KP2 (Fd-3m) by GGA-PBE (remark: doubtful) => formation energy from the elements 0.11 eV atom⁻¹
HInO2 (Pmn21) by GGA-PBEsol => formation energy from the elements -1.51 eV atom⁻¹
Pt2SnSi (Pmn21) by GGA-PBEsol => formation energy from the elements -0.63 eV atom⁻¹
ordered Mg0.6Zn0.4O (C2/m) by GGA-PBE (remark: doubtful: it includes the strain energy of another functional's geometry) => formation energy from the elements -2.02 eV atom⁻¹
Si2CGe (P3m1) by rev-vdW-DF2 (remark: doubtful: it includes the strain energy of another functional's geometry) => formation energy from the elements 0.40 eV atom⁻¹
Ti3Co (Pm-3m) by r²SCAN (remark: doubtful: it includes the strain energy of another functional's geometry) => formation energy from the elements 0.07 eV atom⁻¹
YScInN3 (C2/m) by GGA-PBEsol => formation energy from the elements -1.22 eV atom⁻¹
Zr2CN (R-3m) by rVV10 (remark: doubtful: it includes the strain energy of another functional's geometry) => formation energy from the elements -1.40 eV atom⁻¹
InAl3O6 (Cm) by PBEsol+D3(BJ) (remark: doubtful: it includes the strain energy of another functional's geometry) => formation energy from the elements -2.66 eV atom⁻¹
AuTe2I (Pmma) by r²SCAN (remark: doubtful: it includes the strain energy of another functional's geometry) => formation energy from the elements -0.18 eV atom⁻¹
Ti2NbN3 (P-3m1) by MACE-MPA-0 (machine-learned potential) => formation energy from the elements -1.53 eV atom⁻¹
hexagonal BaTiS3 (P63/mmc) by LAK (remark: doubtful: it includes the strain energy of another functional's geometry) => formation energy from the elements -1.95 eV atom⁻¹
Cu3In2AlO6 (C2/m) by MACE-MPA-0+D3(BJ) (machine-learned potential) => formation energy from the elements -1.54 eV atom⁻¹
ordered In0.5Al1.5NAs (Pm) by r²SCAN (remark: doubtful: it includes the strain energy of another functional's geometry) => formation energy from the elements -0.57 eV atom⁻¹
Si3GeP4Br4 (C2) by GGA-PBE (remark: doubtful: it includes the strain energy of another functional's geometry) => formation energy from the elements -0.04 eV atom⁻¹
ordered HfS0.5Se1.5 (P-3m1), 2D form, 1L by PET-OMat-S+D3(BJ) (machine-learned potential) => formation energy from the elements -1.33 eV atom⁻¹